Ti3Fe3As2P (P-6)
functional: HSE
remark: doubtful: it includes the strain energy of another functional's geometry
mixing enthalpy with respect to P-62m TiFeP and P-62m TiFeAs: -2.344 meV atom⁻¹